Dissolved Os in Ta2C [P-3m1] (rich limits set by the pure elements or spontaneous vacancies, ignoring other compounds) was studied in PBEsol on r2SCAN geometries (remark: the same calculation in r2SCAN missed its lab check), where its equilibrium activation energy of diffusion by Ta vacancies, from its most stable site (Ta-rich) equals 8.56 eV and its equilibrium activation energy of diffusion by Ta vacancies, from its most stable site (C-rich) equals 7.56 eV. Be in solid solution in TaN [P-62m] (chemical-potential range limited by precipitation of the pure elements or by vacancies forming spontaneously, without other compounds as competing phases) was studied in PBEsol on r2SCAN geometries (remark: the same calculation in r2SCAN missed its lab check; may not be converged with the cell's size; this route is in doubt), where its equilibrium activation energy of diffusion by Ta vacancies, from its most stable site (Ta-rich) equals 6.99 eV and its equilibrium activation energy of diffusion by Ta vacancies, from its most stable site (N-rich) equals 4.30 eV.